formula; symmetry; method; remark; bulk over shear modulus; longitudinal sound speed [km/s]; transverse sound speed [km/s]; mean sound speed [km/s]; Debye temperature [K]; minimum lattice thermal conductivity [W/(m K)]
intermetallic La2AgAl3; P63/mmc; r2SCAN; metallic, and in good metals electrons carry most of the heat; 1.68; 4.74; 2.73; 3.03; 320; 0.71
intermetallic MnCoAl2; I4/mmm; r2SCAN; metallic, and in good metals electrons carry most of the heat; 1.67; 6.74; 3.89; 4.32; 553; 1.5
RbSrVS4; P21/m; r²SCAN+rVV10; -; 2.43; 3.24; 1.67; 1.87; 185; 0.41
Ta2VCr3; R-3m; r2SCAN; metallic, and in good metals electrons carry most of the heat; 2.50; 5.81; 2.97; 3.32; 411; 1.1
Ag2VO(P2O7); P21/c; r²SCAN+U; -; 2.60; 4.88; 2.46; 2.76; 353; 1.0
intermetallic La3Mg3IrPd2; P-62m; r2SCAN; metallic, and in good metals electrons carry most of the heat; 3.16; 3.70; 1.74; 1.96; 204; 0.49
intermetallic Fe3Ir; P4/mmm; r2SCAN; metallic, and in good metals electrons carry most of the heat; 2.10; 5.52; 2.98; 3.32; 424; 1.2
magnesium iron tin oxide (MgFe2SnO6); R3; r²SCAN+U; -; 2.14; 7.49; 4.02; 4.49; 607; 1.8
nickel platinum iridium oxide (NiPtIrO6); P-31c; r²SCAN+U; -; 2.17; 5.18; 2.77; 3.09; 417; 1.2
Pt2O2F3; C2/c; r2SCAN; -; 3.27; 4.20; 1.96; 2.20; 288; 0.87
intermetallic Hf3Rh2Cu; P4/mmm; r2SCAN; metallic, and in good metals electrons carry most of the heat; 3.95; 4.19; 1.82; 2.06; 238; 0.66
cobalt rhodium arsenide (CoRhAs); Pnma; r2SCAN; metallic, and in good metals electrons carry most of the heat; 3.23; 5.32; 2.49; 2.81; 356; 1.0
intermetallic Mn3Fe5; Cmmm; r2SCAN; metallic, and in good metals electrons carry most of the heat; 2.08; 5.17; 2.80; 3.12; 402; 1.1
LaNiCuP2; I-4m2; r2SCAN; metallic, and in good metals electrons carry most of the heat; 2.28; 5.14; 2.70; 3.02; 353; 0.90
intermetallic LaTi2Sn; Cmcm; r2SCAN; metallic, and in good metals electrons carry most of the heat; 1.90; 4.55; 2.53; 2.82; 288; 0.63
SrCa2IrO6; P21/c; r2SCAN; -; 1.99; 5.71; 3.13; 3.49; 435; 1.2
Ag2ZnSiTe4; I-42m; r²SCAN+rVV10; -; 3.15; 3.51; 1.66; 1.87; 180; 0.40
Ni6InSi; P4/mmm; r2SCAN; metallic, and in good metals electrons carry most of the heat; 2.39; 5.89; 3.05; 3.42; 451; 1.3
nickel palladium silicide (Ni2PdSi); Cmcm; r2SCAN; metallic, and in good metals electrons carry most of the heat; 2.97; 5.79; 2.79; 3.14; 407; 1.2
yttrium iron silicide (Y3Fe2Si3); Cmcm; r2SCAN; metallic, and in good metals electrons carry most of the heat; 1.35; 6.02; 3.67; 4.06; 454; 1.0
intermetallic CaMgPtGa; Cmc21; r2SCAN; metallic, and in good metals electrons carry most of the heat; 2.27; 3.80; 2.00; 2.24; 243; 0.58
Mg2Rh3P; R-3m; r2SCAN; metallic, and in good metals electrons carry most of the heat; 2.29; 6.00; 3.15; 3.52; 426; 1.1
rubidium platinum uranium sulfide (Rb2Pt3US6); Fmmm; r2SCAN; -; 2.30; 2.64; 1.38; 1.55; 157; 0.35
magnesium rhodium silicide (Mg2Rh2Si); P4/mbm; r2SCAN; metallic, and in good metals electrons carry most of the heat; 2.33; 5.87; 3.07; 3.43; 406; 1.1